Compound & Space group & Theory & Lowest optical vibration at Γ [cm⁻¹] & Highest vibration at Γ, with the longitudinal shift [cm⁻¹] \\
\hline
RbSbB$_{6}$O$_{12}$ & R$\bar{3}$ & r2SCAN+rVV10 & 17 & 1517 \\